Simulation summary

According to r2SCAN, a neutral lanthanum vacancy (V(La)) in cubic La6Ga2NO [Fm-3m] (calculated in a cell of 30 atoms) has a N(E) within ~0.4 eV of E_F of 0.586 states/eV per atom.

At the AM05 level, a neutral Hf vacancy in a sheet of Hf2ZrTiTe8 (36-atom cell) shows a N(E) within ~0.4 eV of E_F of 0.409 states/eV per atom.

At the PBEsol level, iridium at the cobalt position (Ir(Co)) (site 2 of 4) in trigonal Mg3HfCo8 [P3m1] (1/24 substitution) shows a N(E) within ~0.4 eV of E_F of 1.135 states/eV per atom, an electron spin polarization in an energy window around E_F of -41.12 %, a total magnetization of the cell of 24.85 Bohr magnetons and a largest atomic spin magnetic moment of 1.307 Bohr magnetons.

According to r2SCAN, selenium at the tellurium position (Se(Te)) in hexagonal Y6FeTe2 [P-62m] (1/6 substitution) has a N(E) within ~0.4 eV of E_F of 0.825 states/eV per atom, an electron spin polarization in an energy window around E_F of 5.74 % and a largest atomic spin magnetic moment of 2.602 Bohr magnetons.

At the r2SCAN+SOC level, tetragonal Nb2MoCu [P4/mmm] shows a N(E) within ~0.4 eV of E_F of 0.734 states/eV per atom.

At the BEEF-vdW level, nitrogen at the oxygen position (N(O)) in infinite-layer CaCuO2 (1/16 substitution) shows a N(E) within ~0.4 eV of E_F of 0.321 states/eV per atom.

At the LDA level, Mg5ZnIn2 [C2/m] shows a N(E) within ~0.4 eV of E_F of 0.375 states/eV per atom.

According to HISS, orthorhombic Ti6InBi [Amm2] has a N(E) within ~0.4 eV of E_F of 0.814 states/eV per atom.